- BaZrSi3O9 in P-6c2: DFT (r2SCAN) (remark: signs depend on the cell's orientation) r22 Pockels coefficient -1.46 pm/V
- AgAuAl2O4 in P-6m2: DFT (r2SCAN) (remark: signs depend on the cell's orientation) r22 Pockels coefficient -0.11 pm/V
- Ag3PdF7 in Cm: DFT (r2SCAN) (remark: signs depend on the cell's orientation) r51 Pockels coefficient -6.47 pm/V, r31 Pockels coefficient 5.24 pm/V, r33 Pockels coefficient -5.06 pm/V, r21 Pockels coefficient 3.92 pm/V, r62 Pockels coefficient 3.82 pm/V, r13 Pockels coefficient -3.57 pm/V
- BaAl2SiS6 in P1: DFT (r2SCAN) (remark: signs depend on the cell's orientation) r32 Pockels coefficient 1.35 pm/V, r12 Pockels coefficient -1.34 pm/V, r61 Pockels coefficient -1.32 pm/V, r51 Pockels coefficient 0.88 pm/V, r23 Pockels coefficient -0.72 pm/V, r42 Pockels coefficient -0.66 pm/V
- InAlSnF6 in Cm: r2SCAN and r2SCAN+rVV10 (remark: signs depend on the cell's orientation) r21 Pockels coefficient -1.99 pm/V, r51 Pockels coefficient 1.93 pm/V, r31 Pockels coefficient -1.48 pm/V, r53 Pockels coefficient 0.58 pm/V
- CaBi$_{2}$HfO$_{6}$ in #146: DFT (r2SCAN) (remark: signs depend on the cell's orientation) r33 Pockels coefficient -12.5 pm/V, r13 Pockels coefficient -11.9 pm/V, r51 Pockels coefficient -10.6 pm/V, r22 Pockels coefficient -7.21 pm/V, r41 Pockels coefficient -4.06 pm/V, r11 Pockels coefficient -3.68 pm/V
- Sc11Nb3O24 in P1: DFT (r2SCAN) (remark: signs depend on the cell's orientation) r22 Pockels coefficient 2.35 pm/V, r23 Pockels coefficient -1.76 pm/V, r32 Pockels coefficient 1.70 pm/V, r12 Pockels coefficient 0.98 pm/V, r33 Pockels coefficient 0.96 pm/V, r43 Pockels coefficient 0.94 pm/V
- Ba12Cl5F19 in P-62m: DFT (r2SCAN) (remark: signs depend on the cell's orientation) r11 Pockels coefficient 0.15 pm/V
- half-Heusler TiCoAs: DFT (r2SCAN) (remark: signs depend on the cell's orientation) r41 Pockels coefficient -1.13 pm/V
- BaCu$_{2}$SnSeS$_{3}$ in #1: r2SCAN and r2SCAN+rVV10 (remark: signs depend on the cell's orientation) r31 Pockels coefficient -0.69 pm/V, r61 Pockels coefficient 0.62 pm/V, r23 Pockels coefficient 0.40 pm/V, r53 Pockels coefficient 0.40 pm/V, r12 Pockels coefficient 0.33 pm/V, r42 Pockels coefficient 0.24 pm/V
- sodalite-type Cd$_{4}$Al$_{6}$O$_{12}$Te: DFT (r2SCAN) (remark: signs depend on the cell's orientation) r41 Pockels coefficient 1.88 pm/V
- K2Sn2O3 in I213: DFT (r2SCAN) (remark: signs depend on the cell's orientation) r41 Pockels coefficient 0.46 pm/V